Calculated properties

AlGa$_2$P$_3$ [Cmc2$_1$] by r2SCAN meta-GGA -> crystal density 3.52 g/cm3, energy relative to competing phases 11 meV/atom, atomization energy per atom 3.83 eV per atom
AlCuI$_4$ [I222] by HSE06 hybrid DFT -> cell volume per atom 46.9 Å³/atom
BeCl$_{12}$Hf$_6$ [R-3] by r2SCAN+rVV10 -> net magnetization 0.00 μ_B/atom
Mg3Zr4N7 [I4/mmm] by r2SCAN meta-GGA -> ΔE$_f$ -1.64 eV per atom
Sc2Rh3Pb2 [P4/mmm] by r2SCAN meta-GGA -> ΔE$_f$ -0.64 eV per atom
CsCuNd$_2$Se$_4$ [Cmcm], elements: metals by HSE06 hybrid DFT (remark: another defect is cheaper) -> ΔE for the lowest-energy site swap of two unlike atoms 2.44 eV
Os2TaSi [Fm-3m] by r2SCAN meta-GGA -> net magnetization 0.00 μ_B/atom
RuTe2 [Pa-3] by r2SCAN+rVV10 -> ΔE$_f$ -0.41 eV per atom [experiment: formation enthalpy -0.618 eV/atom (pyrite type, 298 K)]
Sr16AuHf7O32 [P2/m] by PBE0 -> ΔE$_f$ -3.05 eV per atom
AcLi$_6$Sb$_3$ [R-3m] by G0W0@r2SCAN (with r2SCAN's spin-orbit coupling added) -> calculated spin-orbit-corrected G0W0 minimum direct gap 1.35 eV
Zn2PI [Pna21], Li on Zn's site by r2SCAN+rVV10, against HSE06's band edges -> acceptor level position above E$_v$ 0.76 eV, deepest defect level measured from the nearest band edge 0.76 eV
Cu$_2$O$_4$Pb(211) slab [I4$_1$/a] by r2SCAN+U -> ionization potential 5.84 eV
B$_2$GeTa$_2$(001) slab [Pmmn] by r2SCAN meta-GGA -> surface formation energy 0.94 J/m²
Ge$_2$LiNb$_2$OZr$_2$ [P4/nmm] by DFT (PBEsol) -> net magnetization 0.00 μ_B/atom
FeB7As8O32 [I-4] by r2SCAN+U -> ΔE$_f$ -1.85 eV per atom
W7Tc2Si [P4/mmm] by r2SCAN meta-GGA -> modulus of rigidity (G) 143 GPa, Young modulus 371 GPa